Calculated properties

PBEsol predicts that a 2D sheet of GeScSbTe4 has a reciprocal of the direction-averaged inverse hole effective mass of 0.212 m_e. PET-OMat-S+D3(BJ) (machine-learned potential) predicts that novgorodovaite (CaCH2O3Cl) ((001) biaxial strain, ε = -1%) has a strain energy of 1.081 meV per atom and an average of the two in-plane principal stresses (tension taken as positive) of -1.492 GPa. EAM (force field) gives monoclinic Ta-W-Mo compound TaW6Mo (P2/m, no. 10) (remark: without LO-TO splitting) a top zone-centre optical mode of 251 cm^-1. PBE gives a sheet of SnS (on the lattice of SnSe) a computed smallest direct gap of 1.470 eV. PBE+D3 gives monoclinic InSe (C2/m, no. 12) (uniaxial strain ∥ [010]: +0.75%) a computed E_gap of 0.69 eV. In the lab, unstrained InSe (phase not stated) shows a band gap of 1.26 eV (bulk). PBEsol predicts that monoclinic hafnium zirconium vanadium nitride (Hf2Zr3VN6) (C2, no. 5) (uniaxial strain ∥ [010]: +3%) has a computed E_gap of 0.00 eV. PBEsol predicts that TaNbSi2 (R-3m) (at 8 GPa) has a computed E_gap of 0.00 eV. PBEsol predicts that 3C-SiC (F-43m) has a bulk elastic modulus of 221 GPa. As measured, SiC (F-43m) has a bulk modulus of 224 GPa (β (cubic)). PBE predicts that monoclinic Nb-V-W-Mo compound Nb2V2WMo (C2/m, no. 12) (with the lattice vectors of Zr2V2WMo) has a D(E) averaged from about 0.2 eV below to about 0.2 eV above EF of 0.524 states/eV per atom. MACE-MPA-0 (machine-learned potential) predicts that orthorhombic ordered AuIn0.5Al1.5 (Fmm2, no. 42) has a frequency of the lowest Γ-point optical mode (negative values denote imaginary frequencies) of 19.83 cm^-1. PBEsol predicts that tetragonal Pd-Cd compound PdCd2 (I4/mcm, no. 140) has a bulk elastic modulus of 69 GPa. PET-MAD-S 1.6 (machine-learned potential) predicts that rhombohedral Mg-Al compound MgAl7 (R-3m, no. 166) has a formation energy per atom of 0.02 eV atom⁻¹.